DFT results

| formula | space group | case | functional | remark | result |
|---|---|---|---|---|---|
| La in place of Hf at the 180° domain wall on (100) in polar orthorhombic (Pca21) Hf0.5Zr0.5O2 | - | with the tetragonal pattern kept and the polar layers in register, cations ordered in planes that alternate along c, charge -1, defect at (0, 0, 0) of the non-polar parent's cell, one defect per 51 Å² of wall | r2SCAN on r2SCAN+rVV10 geometries | not checked against measurements; uncorrected for its images' field, which can attract the wall | size of its energy difference between the two domains 0.028 eV |
| aqueous cleavage of the Ge-S bond of Ge(OH)3-SGeH3 (a cluster model of sulfur-passivated germanium) by H3PO4 | - | microsolvated by 3 extra waters, 1 mol/L etchant, associative route, not the most favorable path found | ωB97M-V/SMD//B3LYP-D4 | this method missed its lab check | Gibbs energy barrier at 25 °C (largest rise from the reactants or any minimum reached first) 87.5 kJ/mol |
| bond scission of adsorbed (CH₃)₃CNH that gives (CH₃)₃CN* and H* on molybdenum (110) | - | - | rev-vdW-DF2 | not checked against measurements | reaction energy (each species adsorbed separately) -1.12 eV |
| MgO | Fm-3m | C on O's site, charge +4, C relaxed off the site, like an interstitial beside a vacancy, no free-carrier scattering, 1e20 defects/cm³ | r2SCAN + T-matrix and Boltzmann transport | this method missed its lab check on dopants that give free carriers; the defect's scattering is probably a little low | mean phonon-defect scattering rate from the force-constant change alone (2 THz) 12 ns⁻¹; mean phonon-defect scattering rate from the force-constant change alone (3 THz) 52 ns⁻¹; mean phonon-defect scattering rate from the force-constant change alone (4 THz) 180 ns⁻¹; mean phonon-defect scattering rate from the force-constant change alone (6 THz) 240 ns⁻¹; mean phonon-defect scattering rate from the force-constant change alone (8 THz) 320 ns⁻¹; mean phonon-defect scattering rate from the force-constant change alone (12 THz) 330 ns⁻¹ |
| α-cristobalite SiO₂(101) surface with a single-silanol density of 4.9 nm⁻² | - | reaction O-H* + Zr(NEtMe)4 → O-Zr(NEtMe)3* + HNEtMe (first ligand exchange), surface supercell of 1.63 nm² | r2SCAN+rVV10 | this method missed its lab check on barriers; no saddle was found; other bonds change too | overall barrier (largest rise from any state to a later one, desorption included) 0.31 eV |
| a-InGaZnO₄ cooled at a rate of 3 × 10¹² K/s | - | In atom (bonded to 6 O; 2.83 Å from the defect) at interstitial H (charge -1; as H on metal; nearest metals Zn at 1.6 Å, Zn at 1.9 Å, In at 2.5 Å, Zn at 2.7 Å and In at 2.8 Å) | HSE06 on r2SCAN geometries | such values missed their lab check, which had only other elements; a learned potential made the glass; usually not the lowest form at this charge; includes a lasting rearrangement of the glass | quadrupole coupling C_Q of ¹¹⁵In 272 MHz |
| amorphous HfO2 with 6.7 OH per nm² | - | tetrakis(dimethylamido)hafnium adsorbed on a full inhibitor layer of methanesulfonic acid (bound by MeSO3H + OH* → CH3SO3* + H2O; 4.2 per nm²), less one molecule per cell,, 1.19 nm² cell | HSE06-D3(BJ)//r2SCAN+rVV10 | not checked against measurements; one patch of a glass that a learned potential made; the reference layer relaxed to a lower form | molecular adsorption energy (negative if bound) -1.03 eV |
| acid dissociation C₆H₅O₂⁻ ⇌ C₆H₄O₂²⁻ + H⁺ in aqueous solution | - | ligand, in any protonation state: catecholate | DLPNO-CCSD(T)/CBS//B3LYP-D4 plus ωB97M-V/SMD solvation with no outer waters and a literature proton hydration energy | the same calculation in ωB97M-V/SMD missed its lab check; the method's mean absolute error on like measurements is 3.2 log units | pKa at 25 °C 22.9 |